DFT results

Ru2Al2Si in I4/mmm was studied in r2SCAN, where its atomic volume equals 13.1 Å³/atom.